First-principles data

a-InGaZnO$_{4}$ obtained at a quenching rate of 270 K ps⁻¹, O atom (bonded to 2 In and 1 Ga; 3.24 Å from the defect) at an O vacancy (charge +2; the missing O was bonded to 1 In and 2 Ga; nearest metals Ga at 1.6 Å, Ga at 2.1 Å, In at 2.3 Å, In at 3.3 Å and Zn at 3.6 Å) / LAK on r2SCAN geometries (remark: such values missed their lab check; a learned potential made the glass; includes a lasting rearrangement of the glass) / C_Q (e²qQ/h) of ¹⁷O: 5.18 MHz
amorphous 2:1:1 indium-gallium-zinc oxide, O atom (bonded to 3 In and 1 Ga at 2.06 to 2.28 Å), non-defective cell, melt-quench realization 1 / r2SCAN with semicore states (remark: such values missed their lab check; a learned potential made the glass) / C_Q (e²qQ/h) of ¹⁷O: -1.88 MHz